Computed values

r2SCAN + SOC predicts that holes in CN (space group Pnnm) has a max. power factor/τ (T = 300 K) of 4.0 ×10¹⁰ W/(m K² s), a max. power factor/τ (T = 600 K) of 10 ×10¹⁰ W/(m K² s) and a max. power factor/τ (T = 900 K) of 18 ×10¹⁰ W/(m K² s).
HSE06 + SOC predicts that valence-band holes in triclinic La₂Ti₃O₉ (space group No. 2) has a thermoelectric power at 300 K and a carrier density of 1e+18 cm⁻³ of 683 uV/K, a thermoelectric power at 300 K and a carrier density of 1e+19 cm⁻³ of 485 uV/K, a thermoelectric power at 300 K and a carrier density of 1e+20 cm⁻³ of 288 uV/K and a thermoelectric power at 300 K and a carrier density of 1e+21 cm⁻³ of 101 uV/K.
r2SCAN + SOC predicts that holes in TbBi (space group Fm-3m) (remark: The undoped crystal's own electrons and holes change the coefficient by 10 μV/K or more up to 10²¹ per cm³ at 300 K, up to 10²¹ at 600 K and up to 10²¹ at 900 K, and the second set's often at heavier doping and lower temperature too. Those values, of which some even have their sign reversed, hang on the overlap, and on giving electrons and holes the same relaxation time. r2SCAN can close a real gap. In the DFT code and without spin-orbit coupling, HSE06 gives these bands no gap) has a thermoelectric power at 300 K and a carrier density of 1e+18 cm⁻³ of -7 uV/K, a thermoelectric power at 300 K and a carrier density of 1e+19 cm⁻³ of -7 uV/K, a thermoelectric power at 300 K and a carrier density of 1e+20 cm⁻³ of -6 uV/K and a thermoelectric power at 300 K and a carrier density of 1e+21 cm⁻³ of 0 uV/K.
Experimentally, YScO3 (cubic sesquioxide, Ia-3) has a thermal conductivity of 4.1 W/(m K) (single crystal, undoped). DFT-r2SCAN predicts that perovskite yttrium scandate (evaluated at temperature T = 300 K) has a lattice thermal conductivity (κ_l) along [100] of 3.8 W/m-K, a lattice thermal conductivity along [010] of 3.6 W/m-K and a lattice thermal conductivity along [001] of 3.6 W/m-K.